DFT (r2SCAN) predicts that AgCuIn4(100) surface [I422] (13.5 Å film) has a work function of 4.1 eV. DFT-PBE predicts that a neutral N interstitial (N_i) in InGaAl2N4 [P-42m] (64-atom cell) has a net spin moment of the cell of 1 μB and a largest spin moment on one atom of 0.488 μB. DFT-PBE predicts that Ga2AlAs2Sb [P3m1] has a lattice constant a of 4.177 Å, a lattice constant c of 10.26 Å, a density of 4.693 g/cm³, a mean distance to the nearest neighbour of 2.525 Å and a shortest distance between two atoms of 2.490 Å. DFT (r2SCAN) gives Pb substituting for In (PbIn) (site 3 of 3) in InAlN2 [P3m1] (1 in 9) a net spin moment of the cell of 0.958 μB and a largest spin moment on one atom of 0.252 μB.